First-principles data

1. Li3TaO4 [C2/m]: r2SCAN+rVV10 net moment 0.00 μB/atom
2. LiScSb [F-43m]: r²SCAN net moment 0.00 μB/atom
3. LaAuSn [P6₃mc]: r2SCAN+rVV10 net moment 0.00 μB/atom
4. MgICl [P-3m1]: r2SCAN+rVV10 net moment 0.00 μB/atom
5. Ca₃H₂F₄ [P-3m1]: r2SCAN+rVV10 net moment 0.00 μB/atom
6. RbTl(IO₃)₂ [R3m]: r²SCAN net moment 0.00 μB/atom
7. Ti₂Ta₄Al₂C₅ [R-3m]: r²SCAN net moment 0.00 μB/atom
8. YBiO2Cl2 [P4/nmm]: r2SCAN+D4 net moment 0.00 μB/atom
9. beta-lithium nitride: GGA-PBEsol net moment 0.00 μB/atom
10. LiIrSe2 [P3m1]: r²SCAN net moment 0.00 μB/atom
11. NdMg [Pm-3m]: r²SCAN (remark: 4f moments left out) net moment 0.00 μB/atom
12. LiBaIr [P4/nmm]: r2SCAN+rVV10 net moment 0.00 μB/atom
13. AcNi [Cmcm]: r²SCAN net moment 0.00 μB/atom
14. tetragonal lanthanum oxyfluoride [P4/nmm]: r2SCAN+rVV10 net moment 0.00 μB/atom
15. KMo2P2 [I4/mmm]: GGA-PBE net moment 0.00 μB/atom
16. Th2InAs [P4/mmm]: r²SCAN net moment 0.00 μB/atom
17. MgAl₂As₂ [R-3m]: r²SCAN net moment 0.00 μB/atom
18. 2H-copper scandium oxide: HSE net moment 0.00 μB/atom
19. Cs₃CdCl₅ [I4/mcm]: r2SCAN+rVV10 net moment 0.00 μB/atom
20. AlPa2GeTe2 [P-4m2]: r²SCAN net moment 0.00 μB/atom
21. KZrSe₂ [R-3m]: r²SCAN net moment 0.00 μB/atom
22. NaSn2O2F5 [C2/m]: r2SCAN+rVV10 net moment 0.00 μB/atom
23. Mo₅B₂As [I4/mcm]: r2SCAN+rVV10 net moment 0.00 μB/atom
24. URuAl [P-62m]: r²SCAN net moment 0.71 μB/atom
25. La2CuGaSi [C2/m]: r²SCAN net moment 0.08 μB/atom
26. LuZrTe [P4/nmm]: r2SCAN+rVV10 net moment 0.00 μB/atom
27. CdSb₂O₄ [C2/m]: r²SCAN net moment 0.00 μB/atom
28. Th₅Pb₄ [P6₃/mcm]: r²SCAN net moment 0.00 μB/atom
29. Sr3ErCrO6 [R-3c]: r²SCAN (remark: 4f moments left out) net moment 0.00 μB/atom
30. Np₂CoSb₃ [P4mm]: r²SCAN (remark: the magnetic order is undecided) net moment 0.00 μB/atom
31. CsBa₂NbO₅ [I4/mcm]: r²SCAN net moment 0.00 μB/atom
32. MgH₂F₄ [Pmn2₁]: r2SCAN+rVV10 net moment 0.00 μB/atom